Computed values

Q: What does DFT (r2SCAN) give for PbSeO₄ [No. 14]?
A: The cv at 298 K is 0.327 J g⁻¹ K⁻¹.

Q: What does r²SCAN+rVV10 give for La₃AgSnSe₇ (lanthanum silver tin selenide) [No. 173]?
A: The cv at 298 K is 0.241 J g⁻¹ K⁻¹.

Task: estimate the r²SCAN+rVV10 result for Tl6SCl4 [P4/mnc].
Answer: cv at 298 K 0.192 J g⁻¹ K⁻¹

Task: estimate the DFT (r2SCAN) result for Ba₂CaCuGa₂F₁₄ [No. 15].
Answer: cv at 298 K 0.544 J g⁻¹ K⁻¹

Task: estimate the DFT (r2SCAN) result for Ba₂MgO₃ (barium magnesium oxide) [No. 15].
Answer: cv at 298 K 0.369 J g⁻¹ K⁻¹

Q: What does DFT (r2SCAN) give for cryolite-type K₃YF₆ [No. 14]?
A: The cv at 298 K is 0.710 J g⁻¹ K⁻¹.

Q: What does r²SCAN+rVV10 give for GeOSe [No. 14]?
A: The cv at 298 K is 0.369 J g⁻¹ K⁻¹.

Task: estimate the DFT (r2SCAN) result for MnCN2 [R-3m].
Answer: cv at 298 K 0.719 J g⁻¹ K⁻¹

Q: What does DFT (r2SCAN) give for BaVO2(PO4) [P21/c]?
A: The cv at 298 K is 0.490 J g⁻¹ K⁻¹.

Q: What does DFT (r2SCAN) give for Mg₂AsN₃ [No. 36]?
A: The cv at 298 K is 0.621 J g⁻¹ K⁻¹.

Q: What does r²SCAN+U give for MgFeRhO₄ (magnesium iron rhodium oxide) [No. 91]?
A: The cv at 298 K is 0.524 J g⁻¹ K⁻¹.

Task: estimate the r²SCAN+U result for Cr(BF₄)F [No. 15].
Answer: cv at 298 K 0.797 J g⁻¹ K⁻¹

Task: estimate the r²SCAN+rVV10 result for BiB4O6(OH)3 [P-1].
Answer: cv at 298 K 0.538 J g⁻¹ K⁻¹

Task: estimate the DFT (r2SCAN) result for Sc₄C₃ (scandium carbide) [No. 220].
Answer: cv at 298 K 0.635 J g⁻¹ K⁻¹

Q: What does r²SCAN+U give for Zn₂V₃O₈ (zinc vanadium oxide) [No. 12]?
A: The cv at 298 K is 0.593 J g⁻¹ K⁻¹.

Task: estimate the DFT (r2SCAN) result for HP-Bi₂O₃.
Answer: cv at 298 K 0.230 J g⁻¹ K⁻¹